Calculated properties

Compound; Method; Remark; Calculated Tauc gap [eV]; Index of refraction (n) for 633 nm light
non-crystalline tantalum bismuth oxide (Bi/(Ta+Bi) = 0.47); r2SCAN with HSE06's shift; a learned potential made the glass; 3.90; 2.259